PBEsol gives LaScNi2Ga2 (C2/m) a density of states within about 0.4 eV of the Fermi level of 0.780 states/eV per atom. HSE06 gives monoclinic Ag3InSr2 (Cm, No. 8) a density of states within about 0.4 eV of the Fermi level of 0.466 states/eV per atom. PBEsol gives tetragonal HgPd2Pt8Zn (I4/mmm, No. 139) a density of states within about 0.4 eV of the Fermi level of 1.146 states/eV per atom, a shear modulus (Hill average) of 58.89 GPa, a Young's modulus (Hill average) of 163.2 GPa, an elastic constant C11 of 283.4 GPa, an elastic constant C12 of 224.8 GPa and an elastic constant C13 of 205.7 GPa. rVV10 predicts that orthorhombic Co2LaLuSi2 (Imma, No. 74) has a density of states within about 0.4 eV of the Fermi level of 0.610 states/eV per atom. mBEEF gives orthorhombic ordered YAs0.25Sb0.75 (Cmmm, No. 65) a density of states within about 0.4 eV of the Fermi level of 0.121 states/eV per atom. vdW-DF-cx gives orthorhombic CaMgPb (Pnma, No. 62) a density of states within about 0.4 eV of the Fermi level of 0.202 states/eV per atom. r2SCAN predicts that Cr3Co6In2Ga (Immm) has a density of states within about 0.4 eV of the Fermi level of 0.963 states/eV per atom, a spin polarisation near the Fermi level of 29.97 %, a highest zone-centre vibration of the computed cell of 271.9 cm⁻¹, a largest spin moment on one atom of 2.116 μB and an energy of mixing from CrCo2In and CrCo2Ga in the Fm-3m structure of 8.120 meV/atom. r2SCAN gives monoclinic BaNbO8P2 (C2/m, No. 12) (+0.75% [100] uniaxial strain) (remark: doubtful: a missing or small moment may come from starting with too little spin, or none) a density of states within about 0.4 eV of the Fermi level of 0.435 states/eV per atom. HSE03 predicts that monoclinic AuSe4W (P2/m, No. 10) (with the lattice vectors of CrAuSe4) has a density of states within about 0.4 eV of the Fermi level of 0.361 states/eV per atom. PBEsol gives monoclinic AlC3Ga2Zr6 (C2/m, No. 12) a density of states within about 0.4 eV of the Fermi level of 0.406 states/eV per atom, a shear modulus (Hill average) of 76.28 GPa, a Young's modulus (Hill average) of 191.7 GPa, a highest zone-centre vibration of the computed cell of 591.6 cm⁻¹, an energy of mixing from Zr2GaC and Zr2AlC in the R-3m structure of 3.792 meV/atom and a Poisson's ratio (Hill average) of 0.257. r2SCAN predicts that tetragonal Al4Ir6TaV (I4/mmm, No. 139) has a density of states within about 0.4 eV of the Fermi level of 0.351 states/eV per atom, a highest zone-centre vibration of the computed cell of 401.9 cm⁻¹ and an energy of mixing from TaIr3Al2 and VIr3Al2 in the P4/mmm structure of -4.902 meV/atom. HSEsol+SOC predicts that tetragonal Ba2Ca7Mg2Sr (I4mm, No. 107) has a density of states within about 0.4 eV of the Fermi level of 0.893 states/eV per atom.